huntite-type ErFe₃B₄O₁₂ in R32, No. 155 was studied in PBE+U, where its formation energy equals -2.59 eV per atom.
Within PBEsol, Fe₂NCl in P3m1, No. 156 is found to have a formation energy of -0.18 eV per atom.
Within PBEsol, TlGa₃AlSb₅ (thallium gallium aluminum antimonide) in R3m, No. 160 is found to have a formation energy of -0.04 eV per atom.
Within r²SCAN, ScGaO₃ (scandium gallium oxide) in R32, No. 155 (remark: doubtful: it includes the strain energy of another functional's geometry) is found to have a formation energy of -2.93 eV per atom.
Within PBE, SrMg₂FeH₈ (strontium magnesium iron hydride) in P3̄m1, No. 164 is found to have a formation energy of -0.38 eV per atom.
GaAl3Se6 in R-3 was studied in PBEsol, where its formation energy equals -0.70 eV per atom.
SnSi9 in R3m was studied in PET-OMAD-S (machine-learned potential), where its formation energy equals 0.06 eV per atom.
NbTa₂C₂Si in P3̄m1, No. 164 was studied in PBE (remark: doubtful: it includes the strain energy of another functional's geometry), where its formation energy equals -0.48 eV per atom.
TaTi3Ge4Si4 in C2 was studied in r²SCAN, where its formation energy equals -0.42 eV per atom.
Within PBE, In₃PAsSb in Imm2, No. 44 is found to have a formation energy of -0.18 eV per atom.
Zn₂Ga₂Se₅ (zinc gallium selenide) in P3̄m1, No. 164 was studied in PBE+D3 (remark: doubtful: it includes the strain energy of another functional's geometry), where its formation energy equals -0.47 eV per atom.
Cd₅S₂SeTe₂ in I4̄m2, No. 119 was studied in PET-OMAD-S (machine-learned potential), where its formation energy equals -0.49 eV per atom.
GeC in Cm, No. 8 was studied in WC, where its formation energy equals 0.76 eV per atom.
RuCoNiSi₆ (ruthenium cobalt nickel silicide) in I4mm, No. 107 was studied in PBEsol, where its formation energy equals -0.48 eV per atom.
the Mn-Fe-Co-Ni compound MnFe₃Co₂Ni₂ in Fmmm, No. 69 was studied in PET-OMat-S (machine-learned potential), where its formation energy equals -0.01 eV per atom.
Within PBEsol, Ag₂I₃ (silver iodide) in R3̄c, No. 167 is found to have a formation energy of -0.30 eV per atom.